Crystal	Space group	Method	Formation energy [eV/atom]
La2MnRh4Ge3	P-4m2	r²SCAN	-0.89
Ba2InGe2	C2/m	r²SCAN	-0.60
Hf2CP	R-3m, no. 166	r²SCAN	-1.20
C17H11Cl2N3Zn	P-1, no. 2	r²SCAN+rVV10	-0.10
HfNiRhGa	F-43m, no. 216	r²SCAN	-0.70
AgBi2F8	C2/m, no. 12	r²SCAN	-2.18
ScPd6Au2	P42/mnm	r²SCAN	-0.47
MnSc2SnO6	R3, no. 146	r²SCAN+U	-2.93
Ag2BiSbSe4	Imma	r²SCAN	-0.26
LiTiCoH6	F-43m, no. 216	r²SCAN	-0.28
Zr2RhGe2	P4/mbm, no. 127	r²SCAN	-0.91
YTiO3	Cc, no. 9	r²SCAN+U	-3.55